Computed values

- BaCdMnZn2As2O2 (I4mm), fixed BaSrMnZn2As2O2 cell: r2SCAN net spin moment 0.5 μB per atom
- Fe5Al3 (Cmmm), +1.5% uniaxial strain along [001]: BEEF-vdW net spin moment 1.0 μB per atom
- MnNiSn4 (P4/mmm): WC (remark: not the ground state) net spin moment 0.6 μB per atom
- CoNb2O6 (C2/m): TASK net spin moment 0.3 μB per atom
- Mn2Ga2Si (P-3m1), alternating spin-up and spin-down (11-20) planes: r2SCAN net spin moment 0.0 μB per atom
- MnNb2O6 (P42/mnm), fixed CuNb2O6 cell: r2SCAN+rVV10 net spin moment 0.6 μB per atom
- MnFe2Pt2Ni5 (P4/mmm): BEEF-vdW net spin moment 1.3 μB per atom
- Mn2Ga2S5 (P-3m1), ferromagnetic: LAK net spin moment 1.1 μB per atom
- Co2FeNi3 (P4/mmm): HSE06 net spin moment 1.5 μB per atom
- Pd5Ni4 (Immm), +1% uniaxial strain along [100]: r2SCAN net spin moment 0.6 μB per atom
- FeIrPtGa (F-43m), fixed FeIrNiGa cell: r2SCAN+rVV10 net spin moment 0.9 μB per atom
- Co4PdRu3 (P-6m2): PBEsol+SOC (remark: not the ground state) net spin moment 0.7 μB per atom
- IrNi5 (P-62m), at 8 GPa: r2SCAN net spin moment 0.8 μB per atom
- NaAgMnTe2 (Cm), at 0.5 GPa: PBEsol net spin moment 0.0 μB per atom
- CsKReBr6 (F-43m): r2SCAN (remark: not the ground state) net spin moment 0.3 μB per atom
- CsK2MnSe4 (I-42m): mBJ net spin moment 0.2 μB per atom